Simulation summary

With RPBE//rev-vdW-DF2, we obtain for SiH2I2 adsorbate on the Si-terminated (011) surface of IrSi (axis setting b < a < c) precovered with 7.6 Si atoms per nm² (1.57 nm² surface supercell) (remark: the same calculation in rev-vdW-DF2 missed its lab check on clean surfaces) an energy of adsorption (negative = exothermic) of 0.26 eV. With TASK on r2SCAN geometries, we obtain for SiGe (F-43m) with Pb replacing 1.56% of the Si atoms (3.7×10²⁰ cm⁻³) (ordered-alloy model without spin-orbit coupling, periodic arrangement of neutral dopant atoms, undoped bulk r2SCAN cell dimensions) (remark: not checked against measurements) a L-valley energy relative to the conduction band minimum in the undoped host of 0.541 eV and a change with doping in the height of the L valley above the conduction band edge of 0.003 eV. With ωB97M-V//ωB97X-D3(BJ), we obtain for the gas-phase ion-pair formation e⁻ + Co(CO)2(NO)(NCMe) → Co(CO)(NO)(NCMe)⁻ (rearranged) + CO⁺ + e⁻ (NCMe: acetonitrile) (remark: not checked against measurements; the double hybrid and the other functionals disagree; spin-contaminated) a thermodynamic threshold (T = 0 K) of 14.28 eV. Calculations on the aqueous cleavage of the Zr-O bond of Zr(OSiH3)2(OH)-OSiH3 (a cluster model of a silicate of Zr) by HF with H3O⁺ (3 further explicit waters, etchant at 1 mol/L, its parts already together, a second alternative to the lowest path found, a path on which the metal first binds the new group) with PBE0-D3(BJ)/SMD//B3LYP-D4 (remark: this method missed its lab check; the vibrations don't confirm a saddle; the metal has fewer neighbors than in many solids, so may react far more easily than its film; the metal may hold too few waters; ωB97M-V's barriers on metals are below measured ones; forms with a further bridge, which can be much lower, were left out) yield a Gibbs free energy of activation ΔG‡ at 25 °C for the greatest climb from the reactants or any previously reached minimum of 41.6 kJ mol⁻¹. Calculations on an O atom (in a molecule with no bond to the surface; bonded to P; accepting 2 H bonds from O) of intact adsorbed BuPO3H2 on (0001)-oriented α-Al2O3 with its surface hydroxylated to 15.3 bridging OH per nm² (adsorption density 0.73 nm⁻²) with r2SCAN ΔSCF on r2SCAN+rVV10 geometries (remark: not checked against measurements) yield a core-level O 1s binding-energy shift (relative to O bonded to P in gaseous BuPO3H2) of -1.50 eV, an initial-state part of the O 1s shift (relative to O bonded to P in gaseous BuPO3H2) of -0.36 eV and a final-state (screening) part of the O 1s shift (relative to O bonded to P in gaseous BuPO3H2) of -1.14 eV. With DFT-r2SCAN, we obtain for interstitial Ag at the Cd core of the 30° Shockley partial in CdTe in F-43m (Burgers vector 1/6⟨112⟩, line along ⟨110⟩, glide plane (111), core structure: glide set, unreconstructed, one defect per 18.5 Å of line) (remark: not checked against measurements; includes the potential of a charged line, which depends on the cell) a Fermi level above the bulk VBM at which the defect at the core changes between charge states +1 and -1 of 0.72 eV. Calculations on thallium-doped 4H-SiC (P6_3mc) containing 3.0×10²¹ cm⁻³ of substitutional Tl_Si (6.25% of that sublattice) (neutral dopant in a periodic supercell, hexagonal site with 4 C neighbors, undoped r2SCAN lattice parameters, 3m site symmetry, without SOC) with DFT-r2SCAN (remark: not checked against measurements; another form is close in energy, and other methods may prefer it; its carriers are neither clearly free nor bound; the valence band edge is ill-defined) yield a calculated average majority-spin in-gap impurity band energy relative to the VBM of 0.26 eV, a calculated lower edge of the majority-spin in-gap impurity band relative to the VBM of -0.35 eV, a calculated highest energy of the dopant-induced gap band in the majority spin channel with respect to the VBM of 0.61 eV, an occupancy of the majority-spin in-gap impurity band of 75 %, a Tl character of the majority-spin in-gap impurity band of 20 % and a contribution from the neighbours of Tl to the impurity band in the band gap (majority spin) of 53 %. Calculations on a defect pair of a Be substitutional and interstitial H in diamond (C) (lowest-energy structure taken separately for each charge) with DFT-r2SCAN yield a defect relaxation volume for q = 0 of 6.3 Å³, a lowest (most negative or least positive) strain derivative of the formation energy among defect orientations, (001) biaxial tension, q = 0 of -330 meV/%, a max. slope of formation energy vs. (001) biaxial tensile strain across orientational variants of the defect, charge 0 of -287 meV/%, a strain sensitivity of the defect formation energy under [110] uniaxial tensile stress, signed minimum over orientations (q = 0) of -202 meV/% and a dE_f/dε for uniaxial stress ∥ [110] (ε > 0 in tension, q = 0, max. over orientations) of -93 meV/%.